Calculations on Hf2 Rh1 Zn1 in P4/mmm with r²SCAN yield a permittivity at 633 nm (ε1) of 1.5 and a permittivity at 633 nm (ε2) of 21.

With r2SCAN+rVV10, we obtain for CaAu2SnS4 in I222 a mean Bader charge (Ca) of 1.56 e, a mean Bader charge (Au) of 0.08 e, a mean Bader charge (Sn) of 1.54 e and a mean Bader charge (S) of -0.82 e.

Calculations on Sr2MgH6 in P-3m1 with r2SCAN shifted to the HSE06 gap yield an onset of direct absorption at 1 per μm of 4.33 eV, a calculated onset above band gap of 0.60 eV, an onset of direct absorption at 10 per μm of 4.60 eV, a direct absorption at 589 nm of 0.00 per μm and an efficiency of an ideal solar cell 0.5 μm thick by direct absorption of 0.0 %.

With r2SCAN+rVV10, we obtain for Ba3Se2Br2 in C2/m a volume of 42.2 Å³ per atom.

Calculations on Ga1 Ni14 Ta1 in P4/mmm with r²SCAN yield a net spin moment (with spin-orbit coupling) of 6.48 μB per formula unit.

Calculations on irarsite (IrAsS) in P213 with HSE06 yield a calculated least direct gap of 2.89 eV, a calculated band gap with spin-orbit coupling of 2.37 eV and a calculated least direct gap with spin-orbit coupling of 2.78 eV.

Calculations on Cu2 La1 Mg4 in Cmmm with r²SCAN yield a field gradient Vzz (La) of 6.73 ×10²¹ V/m², a field gradient's asymmetry (La) of 0.04, a quadrupole coupling size (La) of 33.5 MHz, a highest NQR line (La) of 7.18 MHz, a field gradient Vzz (Cu) of -2.46 ×10²¹ V/m² and a field gradient's asymmetry (Cu) of 0.09.

With r2SCAN+rVV10, we obtain for Bi2 Cu2 In1 O4 S2 in I4/mmm a states at the Fermi level per eV per atom of its element (Bi 6s) of 0.025, a states at the Fermi level per eV per atom of its element (Bi 6p) of 0.018, a states at the Fermi level per eV per atom of its element (Cu 3d) of 0.51, a states at the Fermi level per eV per atom of its element (In 5s) of 0.00, a states at the Fermi level per eV per atom of its element (In 5p) of 0.001 and a states at the Fermi level per eV per atom of its element (O 2p) of 0.023.